We ran the study of adsorption in the RPA (on RPBE's orbitals and structures) on the (001) face of Au₄Ca₂Pd₃ in Fmmm and found that its ΔE_RPA(top − best non-top site) for CO is -0.30 eV. We ran the study of adsorption in the RPA (on RPBE's orbitals and structures) on the (112) face of AlEr₂Os₂ in Immm and found that its ΔE_RPA(top − best non-top site) for CO is 0.40 eV. When the (001) face of AlNi₆Zn₅ in C2/m (sites: 2) is calculated with the study of adsorption in the RPA (on RPBE's orbitals and structures), the ΔE_RPA(top − best non-top site) for CO is -0.06 eV. When the (103) surface of Pd2Ag in I4/mmm is calculated with the study of adsorption in the RPA (on RPBE's orbitals and structures), the ΔE_RPA(top − best non-top site) for CO is 0.36 eV. When the (001) face of AgCa₂Cu in Amm2 is calculated with the study of adsorption in the RPA (on RPBE's orbitals and structures), the ΔE_RPA(top − best non-top site) for CO is 0.15 eV. We ran the study of adsorption in the RPA (on RPBE's orbitals and structures) on the (111) face of CuPt₆Sn in Fm3̄m and found that its ΔE_RPA(top − best non-top site) for CO is 0.03 eV and its RPA site energy difference for adsorbed H (atop minus most favorable other site) is 0.11 eV. We ran the study of adsorption in the RPA (on RPBE's orbitals and structures) on the (101) surface of ZrTa2Al4 in I4/mmm and found that its ΔE_RPA(top − best non-top site) for CO is -0.03 eV. When the (111) face of Pd₃Zr in Pm3̄m (sites: 2) is calculated with the study of adsorption in the RPA (on RPBE's orbitals and structures), the ΔE_RPA(top − best non-top site) for CO is -0.04 eV. We ran the study of adsorption in the RPA (on RPBE's orbitals and structures) on the (10-14) surface of Zr2CN in R-3m and found that its ΔE_RPA(top − best non-top site) for CO is 0.33 eV. When the (010) surface of LiIr3 in Imm2 is calculated with the study of adsorption in the RPA (on RPBE's orbitals and structures), the ΔE_RPA(top − best non-top site) for CO is -0.25 eV. When the (110) face of GeRh₂Zn in Fm3̄m is calculated with the study of adsorption in the RPA (on RPBE's orbitals and structures), the ΔE_RPA(top − best non-top site) for CO is -0.29 eV. We ran the study of adsorption in the RPA (on RPBE's orbitals and structures) on the (100) face of Si₄V₃Zr₂ in P2₁/c and found that its ΔE_RPA(top − best non-top site) for CO is 0.55 eV. We ran the study of adsorption in the RPA (on RPBE's orbitals and structures) on the (010) surface of Pd5B in P21/c and found that its ΔE_RPA(top − best non-top site) for CO is 0.20 eV. We ran the study of adsorption in the RPA (on RPBE's orbitals and structures) on the (0001) surface of Pt2Ag3 in R-3m (sites: 2) and found that its ΔE_RPA(top − best non-top site) for CO is -0.16 eV. We ran the study of adsorption in the RPA (on RPBE's orbitals and structures) on the (001) face of CuPSiZr in P4/nmm and found that its ΔE_RPA(top − best non-top site) for CO is -0.22 eV. When the (010) surface of LaRh2Ge in Cmcm is calculated with the study of adsorption in the RPA (on RPBE's orbitals and structures), the ΔE_RPA(top − best non-top site) for CO is -0.39 eV. We ran the study of adsorption in the RPA (on RPBE's orbitals and structures) on the (111) face of N₆TiZr₅ in C2/m and found that its ΔE_RPA(top − best non-top site) for CO is 0.35 eV. We ran the study of adsorption in the RPA (on RPBE's orbitals and structures) on the (100) face of B1 zirconium(III) nitride (sites: 2) and found that its ΔE_RPA(top − best non-top site) for CO is -0.08 eV. When the (010) face of Ho₂Ni₂Pb in Cmmm is calculated with the study of adsorption in the RPA (on RPBE's orbitals and structures), the ΔE_RPA(top − best non-top site) for CO is 0.32 eV. We ran the study of adsorption in the RPA (on RPBE's orbitals and structures) on the (111) surface of L12 Pt3Sn in Pm-3m and found that its ΔE_RPA(top − best non-top site) for CO is -0.06 eV and its RPA site energy difference for adsorbed H (atop minus most favorable other site) is 0.22 eV. When the (010) face of MgPd₂ in Pnma is calculated with the study of adsorption in the RPA (on RPBE's orbitals and structures), the ΔE_RPA(top − best non-top site) for CO is 0.17 eV and the RPA site energy difference for adsorbed H (atop minus most favorable other site) is 0.36 eV. We ran the study of adsorption in the RPA (on RPBE's orbitals and structures) on the (110) face of Rh₂SbSn in Pmc2₁ and found that its ΔE_RPA(top − best non-top site) for CO is -0.19 eV. We ran the study of adsorption in the RPA (on RPBE's orbitals and structures) on the (111) surface of L12 YPt3 in Pm-3m and found that its ΔE_RPA(top − best non-top site) for CO is -0.01 eV. We ran the study of adsorption in the RPA (on RPBE's orbitals and structures) on the (001) face of Ga₂Ti in I4₁/amd (sites: 2) and found that its ΔE_RPA(top − best non-top site) for CO is -0.32 eV.